First-principles data

transition-state theory on r²SCAN+rVV10 (no better than guessing on published processes) run on bare TiN(100) versus amorphous Al2O3 with 7.2 OH per nm², initial uptake of bis(cyclopentadienyl)dihydridomolybdenum after the inhibitor aniline (100 Pa; a full layer wherever it stays), gas-phase precursor at a pressure of 10 Pa (remark: this method missed its lab check on sticking probabilities; first steps on ideal surfaces, not a film's selectivity; one patch of a glass that a learned potential made; the slab has a lower form; this approach missed its lab check on selectivity; uptake on TiN(100) is rough) finished: log10 of the uptake rate on TiN(100) over that on Al2O3 (150 °C) = -40.6